Calculated properties

a-InZnO (In:Zn = 5:1), In atom (bonded to 5 O at 2.02 to 2.23 Å), quenched structure 6, no defects / HSE06 on r2SCAN geometries (remark: such values missed their lab check, which had only other elements; a learned potential made the glass) / quadrupole coupling C_Q of ¹¹⁵In: 175 MHz
amorphous In-Ga oxide (In:Ga = 2:1), In atom (bonded to 6 O at 2.12 to 2.34 Å), defect-free, quenched sample 8 / HSE06 on r2SCAN geometries (remark: such values missed their lab check, which had only other elements; a learned potential made the glass) / quadrupole coupling C_Q of ¹¹⁵In: -229 MHz
a-InZnO (In:Zn = 2:1), In atom (bonded to 6 O; 2.75 Å from the defect) at interstitial H (charge +1; as a hydroxyl; nearest metals Zn at 2.4 Å, Zn at 2.5 Å, Zn at 2.5 Å, In at 2.8 Å and Zn at 2.9 Å) / r2SCAN (remark: such values missed their lab check, which had only other elements; a learned potential made the glass; the sign means little, as η is near 1) / quadrupole coupling C_Q of ¹¹⁵In: -270 MHz / field-gradient asymmetry η: 0.95